Calculated properties

| formula | symmetry | theory | crystallographic density Dx [g/cm3] | energy above the lowest-energy combination of other phases [meV/atom] | cohesion energy [eV atom⁻¹] |
|---|---|---|---|---|---|
| Na4MgCr3O12 | Ia-3 | r2SCAN | 3.12 | -5 | 4.66 |